formula, space group, case, method, result
Pt2Pd8MgInGe2, I4/mmm, -, DFT-PBEsol, density of states within about 0.4 eV of the Fermi level 0.642 states/eV per atom; energy of mixing from PtPd4InGe and PtPd4MgGe in the P4/mmm structure -2.718 meV/atom
hexagonal MnCoGe, -, "Ni incorporated on the Co sublattice, 1/12 substitution", DFT (r2SCAN), density of states within about 0.4 eV of the Fermi level 0.463 states/eV per atom; spin polarisation near the Fermi level -11.29 %; net spin moment of the cell 51.52 μB; largest spin moment on one atom 3.681 μB